## clean (111) surface of rhodium, surface Rh atom (bonded to H and 9 Rh, and to C of the adsorbate; 0.1 Å above the adsorbate-free surface's top heavy atom) beside reacted GaMe3 (split into CH3Ga (on Rh) and 2 × CH3 (on Rh)), 1.01 nm⁻² coverage
r2SCAN on r2SCAN+rVV10 geometries results
remark: other products may be lower
ground-state QTAIM charge of Rh: 0.03 e
Bader charge on core-ionised Rh, counting the hole's positive charge: -0.08 e